## Nb₂SiTe₄ [P2₁/c], temperature: 600, bands: hse06, carriers: electrons, doping: 19
AMSET without the carriers' screening of phonons (r2SCAN's bands fitted to HSE06's, with spin-orbit coupling) results
electron mobility at 600 K (AMSET): 251 cm²/(V s)
μe (AMSET, 600 K, second-best axis): 259 cm²/(V s)
relative contribution of polar optical phonons to electron scattering in the pure crystal at 600 K: 85 %
polar optical phonon scattering rate of electrons in the pure crystal at 600 K: 13.3 per ps
electron drift mobility μ computed using AMSET at a carrier density of 10¹⁹ cm⁻³ and 600 K: 139 cm²/(V s)
electrical conductivity σ calculated with AMSET for 10¹⁹ cm⁻³ electron doping at 600 K: 243 S/cm

## HfSnSe₃ [Pnma], temperature: 600, bands: hse06, carriers: electrons, doping: 19
AMSET without the carriers' screening of phonons (r2SCAN's bands fitted to HSE06's, with spin-orbit coupling) results
electron mobility at 600 K (AMSET): 9 cm²/(V s)
μe (AMSET, 600 K, second-best axis): 0.0 cm²/(V s)
relative contribution of polar optical phonons to electron scattering in the pure crystal at 600 K: 98 %
polar optical phonon scattering rate of electrons in the pure crystal at 600 K: 294.6 per ps
electron drift mobility μ computed using AMSET at a carrier density of 10¹⁹ cm⁻³ and 600 K: 9 cm²/(V s)
electrical conductivity σ calculated with AMSET for 10¹⁹ cm⁻³ electron doping at 600 K: 15 S/cm